Simulation summary

| compound | space group | system | functional | remark | top optical phonon [cm-1] |
|---|---|---|---|---|---|
| ZrPtGa | P6$_{3}$/mmc, No. 194 | +1.5% uniaxial strain along [11-20], other dimensions held | HSE | without LO-TO splitting | 250 |